Computed values

## MgZnO2 (space group No. 99), uniaxially strained by -0.75% along [001]
PET-OMAD-S (machine-learned potential) results
energy relative to the unstrained structure: 0.350 meV atom⁻¹
uniaxial stress (tension positive): -1.552 GPa

## TiMo3S4Se4 (space group No. 25), biaxial ε_∥ = +1%, (010) plane
rev-vdW-DF2 results
energy relative to the unstrained structure: 2.401 meV atom⁻¹
average in-plane stress (tensile positive): 2.121 GPa

## cubic In2Ge2O7, under biaxial strain of +1% in the (110) plane, other dimensions fixed
MACE-MPA-0 (machine-learned potential) results
energy relative to the unstrained structure: 2.808 meV atom⁻¹
average in-plane stress (tensile positive): 4.022 GPa

## FePt2Ni5 (space group No. 123), biaxial ε_∥ = -0.75%, (001) plane
EAM (force field) results
energy relative to the unstrained structure: 0.728 meV atom⁻¹
average in-plane stress (tensile positive): -1.357 GPa

## TlTaO4 (space group Cmc21), -1.6% biaxial strain in the (001) plane
MACE-MPA-0 (machine-learned potential) results
energy relative to the unstrained structure: 4.850 meV atom⁻¹
average in-plane stress (tensile positive): -3.345 GPa

## Cd4SeTe3 (space group No. 160), under biaxial strain of +3% in the (10-10) plane, other dimensions fixed
bond-order (force field) results
energy relative to the unstrained structure: 15.75 meV atom⁻¹
average in-plane stress (tensile positive): 2.451 GPa

## tetragonal SrRuO3 (space group No. 140), under uniaxial strain of +1.5% in the [100] direction, other dimensions fixed
PET-OMat-S (machine-learned potential) results
energy relative to the unstrained structure: 2.024 meV atom⁻¹
uniaxial stress (tension positive): 3.385 GPa

## AlN, uniaxially strained by +0.75% along [11-20]
DFT (PBE) results
energy relative to the unstrained structure: 0.567 meV atom⁻¹
uniaxial stress (tension positive): 2.316 GPa

## Mn3OF5 (space group No. 2), biaxial ε_∥ = +4.5%, (001) plane
CHGNet 0.3.0 (machine-learned potential) results
remark: not the ground state
energy relative to the unstrained structure: 11.69 meV atom⁻¹
average in-plane stress (tensile positive): 2.799 GPa

## InGa3Al2As6 (space group No. 5), +1.8% shear, axes [001] and [010]
PET-OMat-S+D3(BJ) (machine-learned potential) results
energy relative to the unstrained structure: 1.159 meV atom⁻¹
stress in shear: 0.863 GPa

## CdHgTe2 (space group No. 26), uniaxially strained by +1.2% along [100]
PET-OMAD-S (machine-learned potential) results
energy relative to the unstrained structure: 0.497 meV atom⁻¹
uniaxial stress (tension positive): 0.387 GPa

## PdSe (space group No. 84), under biaxial strain of +3% in the (001) plane, other dimensions fixed
PET-OMAD-S (machine-learned potential) results
energy relative to the unstrained structure: 22.24 meV atom⁻¹
average in-plane stress (tensile positive): 5.684 GPa

## GaAlAsSb (space group No. 156), biaxial ε_∥ = -2%, (0001) plane
PET-OMAD-S (machine-learned potential) results
energy relative to the unstrained structure: 8.524 meV atom⁻¹
average in-plane stress (tensile positive): -2.796 GPa

## LaPbAlTiO6 (space group No. 131), biaxial ε_∥ = -2%, (001) plane
PET-MAD-S 1.6 (machine-learned potential) results
energy relative to the unstrained structure: 10.79 meV atom⁻¹
average in-plane stress (tensile positive): -7.783 GPa

## Ga2Al2Sb3P (space group P3m1), +1.5% biaxial strain in the (0001) plane
PBE+D3(BJ) results
remark: doubtful: it includes the strain energy of another functional's geometry
energy relative to the unstrained structure: 2.019 meV atom⁻¹

## Sn3Ge5 (space group No. 6), +3% shear, axes [100] and [010]
DFT (PBE) results
energy relative to the unstrained structure: 2.358 meV atom⁻¹
stress in shear: 0.925 GPa

## FeAl (space group Pm-3m), +2% biaxial strain in the (110) plane
MACE-MPA-0 (machine-learned potential) results
energy relative to the unstrained structure: 8.474 meV atom⁻¹
average in-plane stress (tensile positive): 5.403 GPa

## MnFe2 (space group No. 12), under uniaxial strain of +2.4% in the [001] direction, other dimensions fixed
MEAM (force field) results
energy relative to the unstrained structure: 4.740 meV atom⁻¹
uniaxial stress (tension positive): 5.087 GPa

## hexagonal Y2O3 (space group No. 164), biaxial ε_∥ = -1%, (10-10) plane
DFT-LDA results
energy relative to the unstrained structure: 1.334 meV atom⁻¹
average in-plane stress (tensile positive): -1.659 GPa

## KAlMo2O8 (space group P-3m1), +2.4% biaxial strain in the (0001) plane, other dimensions held
DFT (PBE) results
energy relative to the unstrained structure: 9.124 meV atom⁻¹
average in-plane stress (tensile positive): 3.801 GPa

## Ga5AlAs6 (space group No. 156), under biaxial strain of +2.4% in the (0001) plane, other dimensions fixed
DFT (PBEsol) results
energy relative to the unstrained structure: 13.11 meV atom⁻¹
average in-plane stress (tensile positive): 3.761 GPa

## Ru2CoNiAl4 (space group No. 166), under uniaxial strain of +3.6% in the [0001] direction, other dimensions fixed
PET-OMat-S (machine-learned potential) results
energy relative to the unstrained structure: 15.71 meV atom⁻¹
uniaxial stress (tension positive): 10.41 GPa

## TiGeO4 (space group No. 65), biaxial ε_∥ = -1%, (100) plane
PBE+U results
energy relative to the unstrained structure: 3.498 meV atom⁻¹
average in-plane stress (tensile positive): -5.484 GPa

## Nb2O5 (space group No. 65), uniaxially strained by +0.8% along [100]
DFT (PBE) results
energy relative to the unstrained structure: 0.612 meV atom⁻¹
uniaxial stress (tension positive): 1.730 GPa

## ScB7N8 (space group Cm), +2% uniaxial strain along [010]
SevenNet-0+D3(BJ) (machine-learned potential) results
energy relative to the unstrained structure: 6.357 meV atom⁻¹
uniaxial stress (tension positive): 10.89 GPa

## Cd2SSe (space group R3m), -1% biaxial strain in the (0001) plane
SevenNet-l3i5+D3(BJ) (machine-learned potential) results
energy relative to the unstrained structure: 1.314 meV atom⁻¹
average in-plane stress (tensile positive): -0.788 GPa

## Sn5Si7 (space group No. 8), biaxial ε_∥ = +2%, (001) plane
r2SCAN meta-GGA results
energy relative to the unstrained structure: 9.184 meV atom⁻¹
average in-plane stress (tensile positive): 2.806 GPa

## GeSi5 (space group No. 12), uniaxially strained by -1.5% along [010]
DFT-LDA results
energy relative to the unstrained structure: 2.404 meV atom⁻¹
uniaxial stress (tension positive): -2.563 GPa

## Pt3Al7 (space group Im-3m), -2% biaxial strain in the (110) plane
MEAM (force field) results
remark: doubtful: the cells may differ in a second way, such as a distortion that only some of them made, so their differences needn't come from the stated change
energy relative to the unstrained structure: -98.34 meV atom⁻¹
average in-plane stress (tensile positive): 1.464 GPa

## alpha-CuInSe2, under biaxial strain of +2.4% in the (100) plane, other dimensions fixed
DFT (PBEsol) results
energy relative to the unstrained structure: 10.31 meV atom⁻¹
average in-plane stress (tensile positive): 2.913 GPa

## Sn2S3Se (space group Cm), -1.5% biaxial strain in the (100) plane
r²SCAN+D3(BJ) results
energy relative to the unstrained structure: 5.359 meV atom⁻¹
average in-plane stress (tensile positive): -2.456 GPa

## CdZnTe2 (space group P-4m2), -0.8% uniaxial strain along [001]
Stillinger-Weber (force field) results
energy relative to the unstrained structure: 0.273 meV atom⁻¹
uniaxial stress (tension positive): -0.349 GPa